[TASK on r²SCAN geometries] hexagonal GaN (P63mc) in which Sn substitutes for 1.39% of the N (dopant concentration 6.1×10²⁰ cm⁻³), neutral dopants arranged periodically, fixed undoped r2SCAN cell, without spin-orbit interaction (remark: not checked against measurements; one dopant per cell can't show mixed charge states): number of itinerant carriers in the host bands per dopant = 0.00
[LAK on r²SCAN geometries] P-4m2 phase of InAlP₂ in which germanium substitutes for 12.5% of the aluminum atoms (1.4×10²¹ dopants per cm³), ordered alloy, periodically repeated neutral dopants, lattice constants fixed at the undoped r2SCAN values, no SOC (remark: not checked against measurements; one dopant per cell can't show mixed charge states): number of itinerant carriers in the host bands per dopant = 0.00
[TASK on r²SCAN+rVV10 geometries] 2H-WS₂ (P63/mmc) with a substitutional Si_S density of 7.7×10²⁰ cm⁻³ (2.08% of the S sublattice), bulk layered material, ordered neutral dopants, lattice constants fixed at pristine r2SCAN+rVV10 values, SOC neglected (remark: not checked against measurements; one dopant per cell can't show mixed charge states): number of itinerant carriers in the host bands per dopant = 0.00
[TASK on r²SCAN geometries] GaAs (F-43m) with 6.25% of the Ga atoms replaced by Sc (1.4×10²¹ cm⁻³), neutral dopants arranged periodically, fixed undoped r2SCAN cell, without spin-orbit interaction (remark: not checked against measurements): number of itinerant carriers in the host bands per dopant = 0.00
[r²SCAN] β-phase Ga₂O₃ (C2/m) doped on Ga sites to Bi/(Bi + Ga) = 1.67 at.% (6.3×10²⁰ Bi atoms/cm³), periodically repeated neutral dopants, site with 6 O neighbors, r2SCAN lattice constants of the pristine host, no SOC (remark: not checked against measurements; one dopant per cell can't show mixed charge states): number of itinerant carriers in the host bands per dopant = 0.00
[TASK on r²SCAN geometries] GaN:P (P63mc, [P] = 1.2×10²¹ cm⁻³, 2.78% of N sites), neutral dopants arranged periodically, fixed undoped r2SCAN cell, without spin-orbit interaction (remark: not checked against measurements): number of itinerant carriers in the host bands per dopant = 0.00
[LAK on r²SCAN+rVV10 geometries] F-substituted 2H-WSe₂ (P63/mmc, 6.25% of the Se sublattice, 2.0×10²¹ dopants/cm³), bulk van der Waals crystal, ordered neutral dopants, lattice fixed at undoped-host r2SCAN+rVV10 values, m (Cs) site, without spin-orbit coupling (remark: not checked against measurements; another form is close in energy, and other methods may prefer it; one dopant per cell can't show mixed charge states): number of itinerant carriers in the host bands per dopant = 0.00
[HSE06 on r²SCAN geometries] MgZnO₂(Pmc21):Mo_Mg 12.5%, 2.6×10²¹ cm⁻³, ordered alloy, periodic array of neutral dopants, at the undoped r2SCAN lattice, site symmetry 1, no spin-orbit coupling (remark: not checked against measurements; the host is distorted throughout the cell; another form is close in energy, and other methods may prefer it; one dopant per cell can't show mixed charge states): number of itinerant carriers in the host bands per dopant = 0.00